Calculations on the second transition state in the aqueous cleavage of the Si-Cl bond of Si(OSiH3)3-Cl (a cluster model of SiO2 with leftover Cl) by HF2⁻ (3 further explicit waters, etchant at 1 mol/L, associative path; at this point: Si-Cl breaks) with ωB97M-V/SMD//B3LYP-D4 yield a Si–Cl(leaving group) Wiberg bond index of 0.30, a central Si atomic charge (IAO) of 1.88 e and a net atomic charge of the leaving Cl from IAO population analysis of -0.73 e.
Calculations on the reaction O-H* + HfCpCl3 → O-HfCl3* + CpH (HfCpCl3 = trichloro(cyclopentadienyl)hafnium) at a full inhibitor layer of acetic acid (bound by AcOH + OH* → C2H3O2* + H2O; 3.4 per nm²), less one molecule per cell, on a-SiO$_{2}$ slab with 4.1 surface OH per nm² (surface cell area 1.45 nm²) with ωB97M-V//r²SCAN+rVV10 (remark: not checked against measurements; one patch of a glass that a learned potential made; the slab has a lower form) yield an energy of the transition state with respect to the separated reactants of 0.51 eV, an activation barrier from the adsorbed state of 1.53 eV, an E$_{TS}$(inhibited) − E$_{TS}$(uninhibited), each at its best site of 0.39 eV, an E(adsorbed products) − E(separated reactants) of -0.96 eV and an overall reaction energy, separated reactants to separated products of -0.73 eV.
With HISS, we obtain for the F_O defect in amorphous InGaZnO$_{4}$ (nearest neighbors of the original O atom: Ga (1.90 Å), Zn (2.13 Å), In (2.18 Å), In (2.25 Å)) (remark: a learned potential made the glass; not checked against measurements; one site in one model) a trap depth E$_{c}$ − E$_{t}$ (-1/+1) of -0.32 eV.
With CCSD(T)//ωB97X-D3(BJ), we obtain for dissociative electron attachment to gas-phase SiHFCl$_{2}$ yielding SiHFCl⁻ + Cl (remark: not checked against measurements) a thermochemical reaction threshold ΔE(0 K) of 2.82 eV.
Calculations on MoSi$_{2}$ in I4/mmm (C11b structure, (110)[1-11] shear at a constant hydrostatic pressure of 4 GPa, other stress components relaxed, stress and strain relative to the hydrostatic state) with DFT-r2SCAN yield a strain normal to the shear plane at 1.4% shear strain of 0.0 %, a strain normal to the shear plane at 3.5% shear strain of 0.1 %, a strain normal to the shear plane at 7% shear strain of 0.3 %, a strain normal to the shear plane at 10.5% shear strain of 0.8 %, a strain normal to the shear plane at 14% shear strain of 1.4 % and a strain normal to the shear plane at 17.5% shear strain of 2.1 %.
With LAK + defect scattering theory, we obtain for Ar on Si's site in CoSi2 in Fm-3m (remark: not checked against measurements) a dilute-limit defect resistivity per at.% of 17.3 μΩ cm per at.%.
Calculations on an N atom (in C6H14NSi; bonded to 2 C and Si) of reacted SiH3(NiPr2) (split into C6H14NSi (on Ru) and 3 × H (on Ru)) on bare (0001)-oriented ruthenium surface (adsorbed at a surface density of 0.99 × 10¹⁴ per cm²) with r²SCAN ΔSCF on r²SCAN+rVV10 geometries (remark: its lab check passed, but had no case like this; other products may be lower) yield a N 1s core-level binding energy relative to E$_{F}$ (calibrated against one experimental peak) of 397.78 eV.
With TASK, we obtain for interstitial H atom in the vicinity of the a-HfO$_{2}$/a-In$_{3}$GaZn$_{2}$O$_{8}$ interface (host a-In$_{3}$GaZn$_{2}$O$_{8}$, depth from interface 1: 6.3 Å, bonded neighbors: 1 O at q = +1, 2 In at q = -1) (remark: one site in one model; shallow levels aren't counted) a lowest-formation-energy charge state across the whole amorphous In$_{3}$GaZn$_{2}$O$_{8}$ band gap of 1 e.
Calculations on the gas-phase dissociative ionization e⁻ + Ir(NH2) → Ir + NH2⁺ + 2 e⁻ with PBE0-D3(BJ)//ωB97X-D3(BJ) (remark: not checked against measurements) yield a thermochemical reaction threshold ΔE(0 K) of 14.13 eV.
With DFT-r2SCAN, we obtain for Cu on the Y site in cubic Y$_{2}$O$_{3}$ in Ia-3 (minimum-energy configuration at every charge state) (remark: the supercell may bias an open shell's anisotropy; not checked against measurements) a lowest eigenvalue of the elastic dipole tensor in charge state 0 (positive for lattice expansion) of -12.5 eV, an intermediate eigenvalue of the elastic dipole tensor in charge state 0 (positive for lattice expansion) of -12.5 eV and a highest principal component of the elastic dipole tensor, P$_{max}$ (charge state 0, positive for expansion of the host) of -9.2 eV.
With r²SCAN on HSE06 geometries, we obtain for a vacancy on the O sublattice in ordered Hf$_{0.5}$Zr$_{0.5}$O$_{2}$ in Pc (polar orthorhombic phase, Hf and Zr in alternate (001) planes, charge +1, spin 1/2, on the O site with 1 Hf and 2 Zr at a mean 2.11 Å, about C1 symmetry, nucleus: Zr with 6 O at 2.10 to 2.22 Å, with the most spin) an e²qQ/h (⁹¹Zr) of -56.5 MHz and a Voronoi atomic spin population ρ of 0.276 electrons.
Calculations on an O atom (bonded to 1 In and 2 Ga; 2.95 Å from the defect) at interstitial H (charge -1; as H on metal; nearest metals In at 2.0 Å, In at 2.0 Å, In at 2.3 Å, Zn at 3.0 Å and Zn at 3.0 Å) in amorphous In-Ga-Zn-O (In:Ga:Zn = 4:2:3) with HSE06 on r²SCAN geometries (remark: such values missed their lab check; a learned potential made the glass; usually not the lowest form at this charge; includes a lasting rearrangement of the glass) yield a ¹⁷O quadrupolar coupling constant C_Q of 5.34 MHz.
Calculations on the gas-phase dissociation V(vinyl)Cl3⁻ → V(vinyl)Cl2 + Cl⁻ with ωB97M-V//ωB97X-D3(BJ) (remark: not checked against measurements; unsure, as CCSD(T) disagrees) yield an energy change on dissociation at 0 K of 3.07 eV.
With ωB97M-V//ωB97X-D3(BJ), we obtain for the H⁻ + RuH(PF$_{3}$)$_{3}$ dissociation channel of isolated RuH$_{2}$(PF$_{3}$)$_{3}$⁻ (remark: not checked against measurements) an energy change on dissociation at 0 K of 4.58 eV.
Calculations on the etch step (*Si)3SiH + F(g) → (*Si)3Si• + HF(g) (F• taking H) on H-terminated Si(111) (one H per surface Si atom) (cell area 1.15 nm²) with RPBE//r²SCAN+rVV10 (remark: not checked against measurements) yield an overall reaction energy (isolated reactants to isolated products) of -2.60 eV, a final-state energy relative to the separated reactants (products still adsorbed) of -2.63 eV and a desorption energy of the gas-phase product of 0.03 eV.
With r²SCAN ΔSCF on r²SCAN+rVV10 geometries, we obtain for a surface Al atom (bonded to 6 Ru and 3 Al, and to S of the adsorbate; 0.1 Å above the adsorbate-free surface's top heavy atom) beside intact adsorbed SOCl2 on bare RuAl(110) surface (adsorbed at a surface density of 1.00 × 10¹⁴ per cm²) (remark: its lab check passed, but had no case like this; partly dissociated, with a bond stretched by over 18%; its calibration, in a metal, may not carry over; at best metastable, as a reacted form is lower) an Al 2p3/2 core-level binding energy relative to E$_{F}$ (calibrated against one experimental peak) of 72.02 eV.